Boltzmann equation in PET-MAD, on a structure that the potential relaxed and DFT didn't gives tetragonal Ti5Ni4CuGaGe4 (I-4, tetragonal) (temperature: 300) a κC/(κP + κC) at 300 K (phonon BTE, ML potential) of 2.25 %, a fractional four-phonon scattering rate Γ4/Γ_tot of heat-carrying phonons at 300 K from the Boltzmann transport equation (BTE) using an ML interatomic potential of 3.4 %, a mean free path above which phonons carry half of the heat at 300 K (Boltzmann transport, machine-learned potential) of 55.6 nm, an aa component of the lattice thermal conductivity tensor at 300 K (phonon Boltzmann equation, ML interatomic potential) of 14.39 W m⁻¹ K⁻¹, a bb component of the lattice thermal conductivity tensor at 300 K (BTE with MLIP force constants) of 14.39 W m⁻¹ K⁻¹ and a c-axis lattice thermal conductivity at 300 K from the Boltzmann transport equation with a machine-learned potential of 15.31 W m⁻¹ K⁻¹.
r²SCAN+rVV10 predicts that trigonal InGeTe3 (P-31m, trigonal) has a theoretical density of 5.90 g/cm3, an energy relative to competing phases of -24 meV per atom and an atomisation energy per atom of 3.09 eV/atom.
r2SCAN predicts that hexagonal Ca5As3 (P63/mcm, hexagonal) has a formation enthalpy of -1.31 eV/atom.
r2SCAN gives rhombohedral LuHfN2 (R-3m, rhombohedral) a line resistivity at 8 nm linewidth and 300 K (square cross-section, r2SCAN) of 26.6 μΩ·cm.